First-principles data

formula & space group & system & experiment & functional & remark & result \\
\hline
trigonal Mg$_{2}$SiO$_{4}$ & P$\bar{3}$m1 & Sb$_{Si}$, 1/6 substitution & - & r2SCAN+rVV10 & - & energy of substitution 7.07 eV \\
B2 NpAs & - & - & - & PBEsol & - & net spin moment 1.94 μ_B/atom \\
InGeS3 & - & Te substituting for S in a sheet, 4.17% Te & - & HISS & doubtful & E$_{vac}$ − E$_{CBM}$ 4.10 eV \\
orthorhombic LaPt & Cmcm & (1 0 0)-oriented surface, 5.9 Å thick layer & - & r2SCAN & - & E$_{vac}$ − E$_{F}$ 3.20 eV \\
monoclinic Cs$_{5}$F$_{4}$Cl & C2/m & - & - & EV93 & doubtful & hole effective mass m$_{h}$* harmonically averaged over directions 2.520 m0 \\
4H-Ag & P6$_{3}$/mmc & (10$\bar{1}$1)-oriented surface, 4.2 Å thick layer & Ag (Fm-3m): mean surface energy 1.14 J/m² & SCC-DFTB (tight binding) & - & surface energy per unit area 1.14 J/m^2 \\
W2TiMoS8 & P3m1 & neutral S vacancy (site 6 of 8), 48-atom cell & - & r2SCAN+D3(BJ) & - & DOS near E$_{F}$ (about ±0.4 eV) 0.155 states/eV per atom \\
orthorhombic B$_{2}$NP & Pmc2$_{1}$ & (1 1 0)-oriented surface, 5.0 Å thick layer & - & HSE06 & - & E$_{vac}$ − E$_{CBM}$ 2.74 eV \\
trigonal Pt$_{2}$AgS$_{3}$ & P$\bar{3}$m1 & - & - & r2SCAN & - & density 8.778 g/cm^3; average nearest-neighbor distance ⟨d$_{NN}$⟩ 2.422 Å; cell length a 7.096 Å; c lattice constant 5.156 Å; S–neighbour distance averaged over the 3 closest atoms 2.364 Å \\
Nowotny–Juza LiZnAs & - & (1 1 0)-oriented surface, 8.3 Å thick layer & - & HISS+SOC & - & E$_{vac}$ − E$_{CBM}$ 2.63 eV \\
Au8Sb & I4/mmm & (100) surface, 8.9 Å film & - & MS0 & doubtful: it includes the strain energy of another functional's geometry & surface energy per unit area 0.84 J/m^2 \\
delafossite CuGaO$_{2}$ & R$\bar{3}$m & Au$_{Ga}$, Au doping level: 14.3% & - & PBEsol+SOC & - & total magnetic moment per cell 1.954 μ_B; maximum atom-resolved spin moment 0.757 μ_B; maximum magnitude of the site-projected orbital moment 0.267 μ_B \\
InVO$_{4}$-III & - & - & - & B3LYP & - & calculated widest DOS gap near the Fermi level E$_{F}$ 4.958 eV; calculated energy gap between occupied and unoccupied states 4.958 eV \\
LiLa2FeO6 & R-3 & - & - & PBEsol+U & not the ground state & maximum atom-resolved spin moment 2.653 μ_B \\
tetragonal ScFeAl$_{5}$ & P4/mmm & neutral Sc$_{Al}$ (12-fold site), vs. pure elements, 28 atoms/cell & - & r2SCAN & - & E$_{form}$ 1.27 eV \\
orthorhombic NbRhAs$_{2}$ & Pnma & (1 0 0)-oriented surface, 8.5 Å thick layer & - & HSE06 & - & E$_{vac}$ − E$_{F}$ 4.71 eV \\
monoclinic ordered In$_{0.2}$Ga$_{0.2}$Al$_{0.6}$Sb & Cm & (0 1 0)-oriented surface, 6.6 Å thick layer & - & PBEsol & - & IP 4.85 eV \\
tetragonal ordered Sc$_{3}$In$_{0.25}$Al$_{0.75}$ & P4/mmm & Ge$_{Al}$ (site 2 of 2), 1/6 substitution & - & PET-OMat-S (machine-learned potential) & - & energy of substitution -0.62 eV \\
trigonal Sr$_{2}$Ca$_{4}$La & P3m1 & neutral Sr$_{La}$, vs. pure elements, 28 atoms/cell & - & PBEsol+SOC & - & E$_{form}$ 0.02 eV \\
tetragonal Ta$_{2}$MnFe & P4/mmm & (1 1 0)-oriented surface, 6.4 Å thick layer & - & HSE06 & doubtful: it includes the strain energy of another functional's geometry & surface energy per unit area 2.33 J/m^2 \\
tetragonal Ti$_{4}$O$_{5}$ & I4/m & (0 0 1)-oriented surface, 6.2 Å thick layer & - & PBEsol+DMFT & - & max. long-lived d moment (PM state) 0.260 μ_B; largest instantaneous d-electron local moment 1.437 μ_B; quasiparticle mass enhancement 1/Z 1.414 \\
rhombohedral Co$_{3}$Ga$_{2}$Al$_{2}$ & R$\bar{3}$m & (10$\bar{1}$1)-oriented surface, 10.2 Å thick layer & - & BEEF-vdW & doubtful: it includes the strain energy of another functional's geometry & surface energy per unit area 1.93 J/m^2 \\
Ga4AlN3P2 & C2 & (100) surface, 3.8 Å film & - & PBEsol & - & average nearest-neighbor distance ⟨d$_{NN}$⟩ 1.972 Å; film thickness measured between the outermost atomic centers 2.548 Å; minimum distance between any two atoms 1.866 Å \\
Hf4ZrS5Se5 & Cm & sheet, 1 layer & - & rVV10 & - & calculated band gap 0.78 eV \\
rhombohedral CaLa$_{2}$ZrO$_{6}$ & R$\bar{3}$ & (10$\bar{1}$0)-oriented surface, 3.4 Å thick layer & - & HISS+SOC & - & calculated band gap 4.51 eV \\
RhNi3Al4 & P4/mmm & (110) surface, 8.2 Å film & - & PET-OMat-S (machine-learned potential) & - & surface energy per unit area 1.57 J/m^2 \\
triclinic LaTiO$_{3}$ & P$\bar{1}$ & neutral La$_{i}$, vs. pure elements, 30 atoms/cell & - & PBEsol & - & E$_{form}$ 0.79 eV \\
hexagonal SrAu$_{2}$In & P6$_{3}$/mmc & neutral v$_{Au}$, vs. pure elements, 32 atoms/cell & - & HSE06 & doubtful: it includes the strain energy of another functional's geometry & E$_{form}$ 0.85 eV \\
β-RbSiH$_{3}$ & - & - & - & PBEsol+D3(BJ) & - & conduction-band effective mass 0.72 m0 \\
tetragonal TiRu$_{5}$Si$_{4}$ & P4/mmm & - & - & r2SCAN & - & enthalpy of formation -0.70 eV atom⁻¹ \\
monoclinic NbPtS$_{2}$Se$_{2}$ & Pm & - & - & PET-OMat-S (machine-learned potential) & doubtful: it includes the strain energy of another functional's geometry & enthalpy of formation -0.55 eV atom⁻¹ \\
hexagonal RhNiP & P$\bar{6}$2m & (10$\bar{1}$0)-oriented surface, 20.4 Å thick layer & - & HSE06 & - & E$_{vac}$ − E$_{F}$ 4.95 eV \\